Compound  Symmetry  Case  Theory  Remark  Result
Re on Cu(100) in pseudomorphic registry  -  1 monolayer  r2SCAN+rVV10  a stack has a lower form in a 2×2 cell  work function 5.58 eV; min. distance, first deposited layer to substrate copper atoms 2.68 angstrom; net atomic charge from Bader analysis, per first-layer atom -0.03 e; absolute value of the Hirshfeld-projected spin moment per atom, top layer 0.00 μ_B; top-layer ε$_{d}$ relative to E$_{F}$ -1.20 eV
LuHCl  R-3m, rhombohedral  r2SCAN structure  LAK  without dispersion, so weakly bound layers or chains may lie too far apart  v$_{F}$ (Fermi-surface average) 4.02 ×10⁵ m/s
T-phase (P42/nmc) Hf$_{0.5}$Zr$_{0.5}$O$_{2}$ (110) film with 6 layers of metal ions and vacuum on both sides  -  indexed on a 3.6 × 3.6 × 5.2 Å cell, Hf and Zr in alternate planes, with 1 H2O taken up on each face per 26 Å² cell  r2SCAN+rVV10  not checked against measurements; it may have no barrier to the lower form; only metastable  ⟨q$_{Bader}$⟩ of cations in cation layer 1 (surface layer = 1, average of both faces) 2.65 e; ⟨q$_{Bader}$⟩ of cations in cation layer 2 (surface layer = 1, average of both faces) 2.67 e; ⟨q$_{Bader}$⟩ of cations in cation layer 3 (surface layer = 1, average of both faces) 2.67 e
amorphous SiO2 with 4.1 OH per nm²  -  reaction Ru(chd)(CO)3 → Ru(chd)(CO)2* + CO (Ru(chd)(CO)3 = tricarbonyl(1,3-cyclohexadiene)ruthenium) at a full inhibitor layer of (dimethylamino)trimethylsilane (bound by SiMe3(NMe2) + H* → SiC3H9* + C2H7N; 2.8 per nm²), less one molecule per cell,, 1.45 nm² cell  r2SCAN+rVV10  not checked against measurements; a product has no bond to the surface, and might desorb; one patch of a glass that a learned potential made; the slab has a lower form  reaction energy to the adsorbed products, relative to the separated reactants 0.88 eV; ΔE$_{rxn}$ (separated reactants → separated products) 1.11 eV